First-principles data

[GGA-PBEsol] Pr2AlNiO6 (R-3) (remark: doubtful: the cell and its end members may not have kept one structure): mixing energy relative to PrNiO3 and PrAlO3 in the R-3c structure = 33.26 meV per atom